We ran r2SCAN-D4//ωB97X-D3(BJ) on the gas-phase formation of CoCl(CO)3 and Ti(CH2CHCH2)Cl3 from Co(CH2CHCH2)(CO)3 and TiCl4 via ligand exchange (remark: not checked against measurements) and found that its enthalpy of reaction at 298 K is 125.9 kJ/mol.
We ran r2SCAN+rVV10 on one CO2 molecule in amorphous TiSi2O6 (remark: not checked against measurements; a learned potential made the glass; for the intact gas, which may also react with the glass; in some cells counted from a lower form of the glass) and found that its median Ea for permeation (highest transition state on the easiest route through the glass vs. the free gas, n = 5 cells) is 0.81 eV, its ZPE-corrected Ea for permeation (energy maximum on the lowest-barrier route through the amorphous solid, relative to the free gaseous permeant, median of 5 cells) is 0.86 eV, its migration barrier from the lowest-energy site to the highest saddle point on the most favorable path through the glass, median across 5 simulation cells is 1.42 eV and its activation energy for diffusion with ZPE correction (peak of the most favourable route through the glass, measured from the lowest-energy site, median across 5 cells) is 1.45 eV.